* SnSiC (space group No. 44): r2SCAN crystallographic density D_x 5.130 g/cc, average nearest-neighbour interatomic distance 2.149 Å, cell parameter a 3.516 Å, unit cell dimension b 3.694 Å, lattice parameter c 15.83 Å, first-shell ⟨d⟩ at the Sn site 2.208 Å
* rubidium silver niobium oxide Rb2AgNbO4 (space group No. 121): PBEsol crystallographic density D_x 4.512 g/cc, average nearest-neighbour interatomic distance 2.132 Å, cell parameter a 5.128 Å, lattice parameter c 12.20 Å, mean distance d_avg of the 4 nearest atoms from the Ag site 2.369 Å
* BaSrCu4O6 (space group C2/m): r2SCAN crystallographic density D_x 5.648 g/cc, average nearest-neighbour interatomic distance 2.011 Å, cell parameter a 7.931 Å, unit cell dimension b 7.434 Å, lattice parameter c 6.070 Å, β angle of the conventional unit cell 109.1 deg
* cadmium mercury selenide Cd3HgSe4 (space group No. 160): HSE06 crystallographic density D_x 6.087 g/cc, average nearest-neighbour interatomic distance 2.663 Å, cell parameter a 4.352 Å, lattice parameter c 42.60 Å, mean distance d_avg of the 4 nearest atoms from the Hg site 2.671 Å
* cubic titanium monocarbide, -0.75% uniaxial strain parallel to [001]: r2SCAN crystallographic density D_x 4.928 g/cc, average nearest-neighbour interatomic distance 2.148 Å, smallest first-neighbour distance of carbon 2.148 Å, first-shell C bond distance (max.) 2.167 Å, mean lateral strain ε_lat 0.156 %; vs experiment: unstrained TiC (cubic, Fm-3m): density 4.94 g/cm³ (single crystal, 298 K)
* Y3Fe2Hg (space group P4/mmm): PBEsol (remark: not the ground state) crystallographic density D_x 7.789 g/cc, average nearest-neighbour interatomic distance 2.949 Å, cell parameter a 3.406 Å, lattice parameter c 10.64 Å, mean distance d_avg of the 14 nearest atoms from the Hg site 3.320 Å
* Li-Ta-Ir-Al compound LiTaIrAl (space group No. 216), +1.5% (001) biaxial strain: r2SCAN crystallographic density D_x 11.57 g/cc, average nearest-neighbour interatomic distance 2.667 Å, smallest first-neighbour distance of aluminum 2.667 Å, first-shell Al bond distance (max.) 2.667 Å, strain perpendicular to the (001) plane -1.464 %
* lead calcium tin telluride Pb2CaSnTe4 (space group No. 10): PBEsol crystallographic density D_x 6.928 g/cc, average nearest-neighbour interatomic distance 3.171 Å, cell parameter a 7.817 Å, unit cell dimension b 4.502 Å, lattice parameter c 7.826 Å, β angle of the conventional unit cell 109.4 deg
* Cd2MnTe3 (space group P63mc): r2SCAN (remark: not the ground state) crystallographic density D_x 5.360 g/cc, average nearest-neighbour interatomic distance 2.794 Å, cell parameter a 4.592 Å, lattice parameter c 22.48 Å, mean distance d_avg of the 4 nearest atoms from the Te site 2.812 Å
* copper indium selenide (space group No. 156): r2SCAN crystallographic density D_x 5.676 g/cc, average nearest-neighbour interatomic distance 2.469 Å, cell parameter a 4.097 Å, lattice parameter c 6.770 Å, minimum nearest-neighbour distance for Cu 2.411 Å; vs experiment: CuInSe2 (chalcopyrite, I-42d): density 5.77 g/cm³
* strontium scandium oxide Sr3Sc4O9 (space group No. 148): HSE06 crystallographic density D_x 4.463 g/cc, average nearest-neighbour interatomic distance 2.155 Å, cell parameter a 5.664 Å, lattice parameter c 23.57 Å, first-shell ⟨d⟩ at the Sr site 2.761 Å
* Cu2HgSiSe4 (space group I-42m): r2SCAN crystallographic density D_x 6.192 g/cc, average nearest-neighbour interatomic distance 2.381 Å, cell parameter a 5.754 Å, lattice parameter c 10.88 Å, average distance between Se and its 4 nearest neighbours 2.456 Å; vs experiment: Cu2HgSiSe4 (wurtz-stannite, Pmn21): density 6.248 g/cm³ (300 K, X-ray)
* manganese(II) telluride (space group No. 36): PBEsol crystallographic density D_x 5.226 g/cc, average nearest-neighbour interatomic distance 2.654 Å, cell parameter a 4.376 Å, unit cell dimension b 7.382 Å, lattice parameter c 7.182 Å, mean distance d_avg of the 4 nearest atoms from the Te site 2.662 Å; vs experiment: MnTe (hexagonal, P63/mmc): density 6 g/cm³ (298 K)
* Nb-W-Al-Cu compound NbWAlCu (space group No. 25): r2SCAN crystallographic density D_x 10.02 g/cc, average nearest-neighbour interatomic distance 2.680 Å, cell parameter a 2.793 Å, unit cell dimension b 4.450 Å, lattice parameter c 4.895 Å, mean distance d_avg of the 12 nearest atoms from the Al site 2.777 Å
* thallium niobium oxide TlNbO4 (space group No. 13): HSE06 crystallographic density D_x 7.875 g/cc, average nearest-neighbour interatomic distance 1.954 Å, cell parameter a 4.968 Å, unit cell dimension b 5.901 Å, lattice parameter c 5.199 Å, β angle of the conventional unit cell 91.86 deg
* Fe6TlGe (space group P4/mmm): r2SCAN crystallographic density D_x 9.579 g/cc, average nearest-neighbour interatomic distance 2.591 Å, cell parameter a 3.808 Å, lattice parameter c 7.316 Å, mean distance d_avg of the 12 nearest atoms from the Tl site 2.715 Å